First-principles data

formula	symmetry	theory	result	experiment
Zn₄NaAsP₂	R3̄m	DFT (r2SCAN)	mean electron mass 0.27 electron masses	-
TiK₂O₂Se	C2/c	r2SCAN shifted to the HSE06 gap	refractive index at long wavelengths 1.98; electronic permittivity 3.92; refractive index at 589 nm 2.06; birefringence at long wavelengths 0.223; birefringence at 589 nm 0.295; Abbe number 16	-
ReCsBr₄	Pbca	r2SCAN+rVV10	shear modulus 5.2 GPa; Young's modulus 13.6 GPa; Poisson ratio 0.30; density 5.24 g/cm³; hydrostatic bulk modulus 11.5 GPa; universal anisotropy index 1.9	density 5.11 g/cm³ (single crystal, X-ray density, X-ray diffraction)
Pu₃SrCs₂O₁₂	P1̄	r2SCAN+U	energy of formation -2.56 eV per atom	-
NiCu₂AsO₆	C2/c	r2SCAN+U	mean Bader basin volume (Cu) 9.8 Å³; mean Bader basin volume (Ni) 7.3 Å³; mean Bader basin volume (As) 6.2 Å³; mean Bader basin volume (O) 11.0 Å³	-
RuCoFe₂Sb₈	P2/m	DFT (r2SCAN)	field gradient Vzz (Ru) 14.1 ×10²¹ V/m²; field gradient's asymmetry (Ru) 0.70; quadrupole coupling size (Ru) 156 MHz; highest NQR line (Ru) 43.5 MHz	-
InAu₃Ge	P2₁/m	DFT (r2SCAN)	mean Bader charge (Au) -0.42 e; mean Bader charge (In) 0.78 e; mean Bader charge (Ge) 0.50 e	-
Cs2K2RuO4	C2/m	DFT (r2SCAN)	energy of formation -1.38 eV per atom	-